| formula | symmetry | theory | V/N [Å3/atom] |
|---|---|---|---|
| BaSrCa2Sb2 | I4mm | DFT (PBEsol) | 34.8 |
| Ta2Pt3 | Fmmm | r²SCAN+SOC | 16.0 |
| PbBi2O4 | R-3m | vdW-DF3-opt2 | 19.6 |
| BaWF6 | P312 | DFT (PBEsol) | 19.3 |